With LAK on r²SCAN geometries, we obtain for an In atom (bonded to 6 O; 3.95 Å from the defect) at an O vacancy holding one H (charge +1; as H on metal; the missing O was bonded to 1 In and 3 Zn; nearest metals Zn at 1.9 Å, Zn at 2.3 Å, Zn at 2.5 Å, In at 2.8 Å and Zn at 3.8 Å) in amorphous 2:1:2 indium-gallium-zinc oxide (remark: such values missed their lab check, which had only other elements; a learned potential made the glass) a ¹¹⁵In C_Q of 127 MHz.

Calculations on an Ag dopant on a Si site in α-quartz silicon dioxide (P3221) (spin-polarized, total moment 1 μB at charge state -2 and 0 μB at charge state -3, not the lowest-energy structure but a metastable one at charge state -2) with HISS (remark: an unsure charge correction; such values missed their lab check) yield an E(q = -2, Req of q = -3) − E(q = -2, Req of q = -2) of 1.78 eV and an E(q = -3, Req of q = -2) − E(q = -3, Req of q = -3) of 1.47 eV.

With a mean-field microkinetic model on rev-vdW-DF2 (worse than guessing on published processes), we obtain for thermal ALD of Ti5Si3 on Si/Ti-terminated Ti5Si3(0001) from Ti(CH3)2Cp2, then SiH3Cl (doses: 10 Pa for 2 s then 100 Pa for 10 s, with 5 s purges) (remark: this model missed its lab check; the model has no sink for the precursor's carbon, so any that stays limits growth; no growth of Ti5Si3, with solid TiC favoured; that may be false, as this functional puts deposition too far uphill) a net Si loading per cycle at T = 100 °C of 0.00 atoms/nm² and a net Ti loading per cycle at T = 100 °C of 0.00 atoms/nm².

With r²SCAN+rVV10, we obtain for wurtzite ZnO with 25% Na and 25% B on the cation sublattice (fully relaxed, single Zn24Na12B12O48 SQS) a mean Z*⊥(O), perpendicular to c of -1.84 e and a mean transverse (Born) effective charge Z*T of O for displacement and polarization along c of -1.81 e.

Calculations on a Zn atom (bonded to 4 O; 3.86 Å from the defect) at an O vacancy with one H 2.1 Å away (charge -1; as H on metal; the missing O was bonded to 2 In and 2 Zn; the metals nearest to the vacant site are Zn at 1.7 Å, In at 2.0 Å, Zn at 2.3 Å, In at 2.6 Å and Zn at 2.6 Å) in amorphous ternary oxide containing indium and zinc in a mole ratio of 1 to 3 with r²SCAN (remark: not checked against measurements; a learned potential made the glass; it may ionize in a larger cell; metals trap two of the electrons, and in HSE06 such forms are almost never as stable as charge +1; without the cell's charged background, about 0.2 eV higher per unit of positive charge; with the core hole its sign may differ) yield an initial-state zinc 1s core-electron binding energy minus its mean value in the film without defects of -0.03 eV and a change in the atom's initial-state Zn 1s binding energy on introducing the defect of -0.07 eV.

Calculations on a C atom (in C3H9NOZr; bonded to 2 H, N and C) of the adsorbed product of the step (O)2Zr(NEtMe)2* + H2O → (O)2Zr(NEtMe)(OH)* + HNEtMe (earlier: Zr(NEtMe)4 binds at O-H and loses NEtMe as HNEtMe, then the grafted group loses NEtMe as HNEtMe to another O-H) on hydroxylated monoclinic ZrO2(-111), with 4.5 bridging OH per nm² (coverage 0.75 per nm²) with HSE06 ΔSCF on r²SCAN+rVV10 geometries (remark: its lab check passed, but had no case like this; the product may have lower forms) yield a BE(C 1s) relative to E_vac of the surface prior to adsorption (single-line experimental calibration) of 290.33 eV.

Calculations on the band of the C-H stretch of CH3 bonded to N (the highest in wavenumber of 3 such; one mode per cell) at the reacting site after the step O-H* + Hf(NMe2)4 → O-Hf(NMe2)3* + HNMe2 on AlN(10-10) with 1 ML OH atop surface Al and 1 ML H atop surface N (one per site) (slab model with a cell area of 0.9 nm²) with r²SCAN+rVV10 (remark: noisy force constants; the product may have lower forms) yield a ν̃_harm of 3069 cm-1, an anharmonic wavenumber ν̃_anh (Morse approximation) of 2940 cm-1 and a harmonic wavenumber after deuteration (H → D) of 2267 cm-1.

Calculations on the band of the bend of SiH bonded to Ge and two Si (mixed with the bend of SiH bonded to three Si; 2 modes per cell) beside the reacting site before the step SiH2Cl2(g) → SiH2Cl* + Cl* (at two bonded surface atoms (bare Si and bare Ge)) on otherwise H-covered Si(110) (1.3 nm² cell) with GGA-PBEsol (remark: not checked against measurements; rough, from few k-points) yield an IR intensity per cell summed over both in-plane directions of 440 km/mol.

Calculations on the ligand transfer F* + TiCl4 → Cl* + TiFCl3, which hands Cl to a top Hf atom (originally bonded to 6 F; already with 2 Cl in place of as many F) on (100) facet of HfF4 (in-plane supercell area: 1.52 nm2) with RPBE//r²SCAN+rVV10 (remark: r2SCAN+rVV10 missed its lab check on barriers; a higher saddle may lie on the way; other bonds change too; the barrier may be largely the molecule's release from another site; the saddle may be that of another motion) yield a ΔE‡ relative to the adsorbed state of 0.34 eV, a saddle-point energy relative to the separated reactants of 1.42 eV, an activation energy of the reverse reaction, measured from the adsorbed products of 0.24 eV and an overall energy barrier, desorption included (largest energy rise from any state to any later state) of 1.42 eV.

Calculations on a C dopant on an O site in trigonal yttrium oxyfluoride (dopant-favourable growth limit, (Δμ_C, Δμ_O) = (-0.14, -5.94) eV with respect to the elements) with r²SCAN with HSE06 band edges (remark: an unsure finite-size correction; not checked against measurements) yield a formation energy (charge +5, Fermi level at VBM) of -9.54 eV.

Calculations on the reaction CH3CHCH2N(CH3)CH3* → CH3N(CH3)CH2CHCH2* + H* on Ni/Si-terminated NiSi(010) (axes b < a < c) with optB88-vdW//rev-vdW-DF2 (remark: not checked against measurements) yield a reaction energy with each species adsorbed separately of -0.33 eV.

With HSE06 + transition-state theory with r²SCAN prefactors, we obtain for an O vacancy in amorphous In-Ga oxide (In:Ga = 1:5) (180-atom sample no. 7) (remark: a learned potential made the glass; not checked against measurements) a log10 diffusion coefficient (cm²/s) of the defect with charge +2 at T = 100 °C of -19.1 and a log10 diffusion coefficient (cm²/s) of the defect with charge +2 at T = 200 °C of -15.7.

Calculations on a neutral Mo vacancy defect in trimolybdenum silicide (Pm-3n) with r²SCAN (remark: not checked against measurements) yield a defect formation energy with the Mo chemical potential set to bulk Mo of 2.22 eV.

With HSE06 on r²SCAN+rVV10 geometries, we obtain for HfO2:Gd (Pca2₁, 12.5% cation-site substitution, 3.12% of O sites vacant for charge balance) ((001)-oriented film at -2% epitaxial strain, biaxial, one Hf28Gd4O62 special quasirandom structure, uniform switching through the Pbcm phase, oxygen ions passing through the cation planes) (remark: 4f levels left out) a computed Eg (at the transition state) of 4.55 eV.

Calculations on the recoil ejection of S from the surface of rearranged form of bare monoclinic HfO2(001), then modified (O replaced by S: 2.8 per nm²) (kick along the outward normal to the S atom, which has 2 S-Hf bonds to the surface and is outermost, 1.06 nm² cell at 0 K, one trajectory after a recoil of 8.662 eV) with r²SCAN molecular dynamics yield a potential energy change ΔV at 92.17 fs along the trajectory of 7.76 eV.

Calculations on Rh diffusion via vacancies in Al3Ru2 (I4/mmm) (substituting for Ru, as a complex with a vacant Ru site) with PBEsol on r²SCAN geometries (remark: the same calculation in r2SCAN missed its lab check; an upper bound) yield an extrinsic diffusion activation energy (fixed vacancy concentration) of 3.15 eV.

With ωB97M-V/C-PCM//B3LYP-D4, we obtain for aqueous H2O2 oxidation of Si–H in Si(SiH3)F2-H with HCl present, a cluster model of Si (stepwise oxidation by 1 molar preassociated etchant with 3 added explicit waters) (remark: this method missed its lab check) a ΔGRC relative to isolated reactants (T = 25 °C) of 25.0 kJ mol⁻¹, a free energy ΔG of the reaction intermediate referenced to infinitely separated reactants (adduct, 25 °C) of 71.1 kJ mol⁻¹, a Gibbs energy of the second transition state relative to the separated reactants (Si-O forms, H-O forms, Si-H breaks, O-O breaks and H transfer, 25 °C) of 109.7 kJ/mol and a Gibbs free energy of the product complex relative to the separated reactants at 25 °C of -451.5 kJ mol⁻¹.

Calculations on MoBr2 on the Mo/Si-terminated (110) surface of tetragonal MoSi2 with r²SCAN+rVV10//rev-vdW-DF2 (remark: the same calculation in rev-vdW-DF2 missed its lab check) yield an energy of formation from Mo(s), HBr(g) and H2(g) of -2.74 eV.

With optB88-vdW on rev-vdW-DF2 geometries, we obtain for an ordered monolayer of the thiol C18H38S (R-SH → RS* + ½ H2, R = octadecyl) on uncoated NiAl(110) substrate (2-molecule cell, 3.46 molecules/nm²) (remark: not checked against measurements; noisy by about 0.05 eV) a work function of the bare surface of 4.90 eV.

Calculations on the band of the skeletal bend at Si bonded to C, N and two O (mixed with the Si-C stretch of C bonded to two C and Si; the highest in wavenumber of 3 such; one mode per cell) at the reacting site after the step N-H* + SiPh(OMe)3 → N-SiPh(OMe)2* + MeOH on β-Si3N4(0001) with NH2 and NH coverages of 6.0 and 6.0 nm⁻² (slab model with a cell area of 1.5 nm²) with rev-vdW-DF2 (remark: not checked against measurements; the product may have lower forms) yield an integrated IR absorption intensity per cell, polarised along the surface normal of 7.6 km/mol.

Calculations on the gas-phase dissociation Ga(NH2)(NHtBu)2⁺ → Ga(NHtBu)2 + NH2⁺ with ωB97M-V//ωB97X-D3(BJ) (remark: not checked against measurements) yield a ΔE_diss(0 K) of 7.30 eV.

With PBEsol + Landauer transport, we obtain for cobalt replacing ruthenium at a Σ9 (221)/[1-10] symmetrical tilt grain boundary in RuAl with the CsCl structure (solute coverage 1.25 atoms/nm²) (remark: the same calculation in r2SCAN missed its lab check on pure metals' clean boundaries; what a magnetic solute adds depends strongly on the functional; may not be converged) a solute-induced increase in specific grain boundary resistance of 0.111 fΩ m², a resistance-area product of 0.930 fΩ m², a mean reflection coefficient for electrons of 56.2 % and a Landauer G/A of 0.6043 ×10¹⁵ S/m².

Calculations on the reaction Zn* + 2 F* + CH3OH(g) → ZnF(OCH3)(g) + HF(g) at the added Zn atom (originally bonded to 5 F) on ZnF2(110) with one added ZnF2 unit (1.65 nm² cell) with rev-vdW-DF2//r²SCAN+rVV10 (remark: r2SCAN+rVV10 missed its lab check on which materials etch) yield a total reaction energy per atom removed of 2.11 eV.

Calculations on the formation of [Co(C2O4)2(H2O)2]⁻ from [Co(C2O4)(H2O)4]⁺ and C2O4²⁻ in aqueous solution with release of 2 H2O (ligand, in any protonation state: oxalate) with r²SCAN-D4/SMD//B3LYP-D4 with no outer waters (remark: the same calculation in ωB97M-V/SMD missed its lab check; the method's mean absolute error on like measurements is 10.1 log units) yield a log K for binding at 25 °C of 24.2.

With GGA-PBEsol, we obtain for monoclinic (P21/c) Hf0.5Zr0.5O2 with N on 3.12% of the anion sites and compensating vacancies on 1.56% of the O sites (clamped to the polar phase's (111) plane at -2% biaxial strain, in its own lowest orientation, one quasi-random Hf16Zr16O61N2 cell) (remark: not checked against measurements; the monoclinic phase is strongly distorted) a shortest lattice parameter of the pseudocubic cell of 5.048 Å, an intermediate-length cell edge in the pseudocubic setting of 5.155 Å and a maximum pseudocubic lattice parameter of 5.342 Å.

Calculations on tetragonal (P42/nmc) HfO2 with Ca on 6.25% of the cation sites and Ta on 12.5% of the cation sites (stress-free, one quasi-random Hf26Ta4Ca2O64 cell) with r²SCAN+rVV10 (remark: the tetragonal cell is distorted, and is tetragonal only on average) yield a mass per unit volume of 9.944 g/cm^3 and an effective polar-mode frequency of 221 cm-1.

Calculations on a Zn atom (bonded to 3 O; to 4 O without the defect; 3.69 Å from the defect) at an O vacancy holding one H (charge -1; as H on metal; the missing O was bonded to 4 Zn; nearest metals Zn at 1.7 Å, Zn at 1.8 Å, Zn at 2.3 Å, Zn at 3.2 Å and Zn at 3.4 Å) in amorphous ternary oxide containing indium and zinc in a mole ratio of 1 to 2 with r²SCAN (remark: such values missed their lab check; a learned potential made the glass; it may ionize in a larger cell; metals trap two of the electrons, and in HSE06 such forms are almost never as stable as charge +1; includes a lasting rearrangement of the glass) yield a C_Q(⁶⁷Zn) of 44.5 MHz and an electric-field-gradient (EFG) asymmetry η of 0.26.

Calculations on a surface Si atom (bonded to 3 Co and 2 Si, and to F of the adsorbate; 0.3 Å below the adsorbate-free surface's top heavy atom; one of 2 alike) beside intact adsorbed MoF6 on bare CoSi2(111), ending in a Si-Co-Si trilayer (coverage 0.91 per nm²) with r²SCAN+rVV10 (remark: partly dissociated, with a bond stretched by over 18%; at best metastable, as a reacted form is lower) yield a minimum Si–Co bond length of 2.29 Å, a maximum Si–Co bond length of 2.39 Å, a Si–Si bond length of 2.48 Å and a Si–F bond length to the adsorbate of 1.69 Å.

With HISS, we obtain for Hf on In's site next to a vacancy of O in bixbyite In2O3 (Ia-3) (on the In site with 6 O neighbours at a mean 2.19 Å, net spin 1 μB at charge +2 and 0 μB at charge +1) (remark: the pair isn't bound at some charges; the host also self-traps holes; such values missed their lab check) a vertical optical emission energy, defect to valence band, charge +1 before capture of 2.01 eV.

With RPBE on rescaled r²SCAN geometries, we obtain for a freestanding 1.19 nm thick membrane with (110) surface orientation, made of AlSc (Pm-3m) (5-layer slab) a g(EF), electronic density of states per atom at the Fermi level of 0.582 states/(eV atom).

With optB86b-vdW on r²SCAN geometries, we obtain for Si migration by the vacancy mechanism in ZrC (Fm-3m) (on Zr's site, paired with a vacancy of Zr) (remark: not checked against measurements) a vacancy–solute binding energy, positive for attraction of 2.50 eV.

With rev-vdW-DF2, we obtain for an ordered monolayer of the carboxylic acid C9H18O2 (R-COOH → RCOO* + H*, R = octyl, H* on a surface anion) on bare Ga2O3(010) in its β phase (1-molecule cell, 1.46 molecules/nm²) (remark: this kind of calculation missed its lab check) a molecular layer thickness, taken as the vertical distance from the uncoated surface's top atom to the layer's top atom, H not counted of 3.6 Å.